At the HSE06 hybrid DFT level, the (110) surface of SrMnO3 (C2221) (ending in Sr over O, from the bulk band edges) shows an ionization potential of 5.77 eV.

At the r2SCAN meta-GGA level, the (110) surface plane of tetragonal ZnBa2Ge2OS6 (P-42_1m) (terminated by a half layer of Zn over 2 S, from the bulk band edges) shows an ionization potential of 5.99 eV.